Calculated properties

C (Fd-3m), interstitial Li, neutral, 1 unpaired electron by r2SCAN + T-matrix and Boltzmann transport (remark: this method missed its lab check; leaves out scattering by the defect's spin or reorientation) → threshold defect concentration (lowering the lattice thermal conductivity at 300 K by 10%) 3.9e+18 cm⁻³, threshold defect concentration (lowering the lattice thermal conductivity at 300 K by 50%) 6e+19 cm⁻³
zinc-blende GaAs (F-43m), Nb on Ga's site, charge +1, 1 unpaired electron, no free-carrier scattering by HSE06 (partly with r2SCAN force constants) + T-matrix and Boltzmann transport (remark: the same calculation in r2SCAN missed its lab check on dopants that give free carriers; the defect's scattering is probably a little low; leaves out scattering by the defect's spin or reorientation; from a small supercell, whose images affect the defect strongly) → threshold defect concentration (lowering the lattice thermal conductivity at 300 K by 10%) 1.1e+19 cm⁻³, threshold defect concentration (lowering the lattice thermal conductivity at 300 K by 50%) 1.7e+20 cm⁻³
wurtzite AlN (P63mc), Ti on Al's site, charge -1, 2 unpaired electrons, no free-carrier scattering, averaged over directions by r2SCAN + T-matrix and Boltzmann transport (remark: this method missed its lab check on dopants that give free carriers; the defect's scattering is probably a little low; leaves out scattering by the defect's spin or reorientation) → threshold defect concentration (lowering the lattice thermal conductivity at 300 K by 10%) 4.5e+18 cm⁻³, threshold defect concentration (lowering the lattice thermal conductivity at 300 K by 50%) 7.6e+19 cm⁻³
c-indium oxide, sodium substituting for indium (Na_In), indium site of C2 point symmetry, charge q = -2, scattering from mobile carriers omitted by PBEsol (partly with r2SCAN force constants) + T-matrix and Boltzmann transport (remark: the same calculation in r2SCAN missed its lab check on dopants that give free carriers; the defect's scattering is probably a little low; the change in the bonds probably reaches beyond the atoms calculated) → threshold defect concentration (lowering the lattice thermal conductivity at 300 K by 10%) 1.1e+20 cm⁻³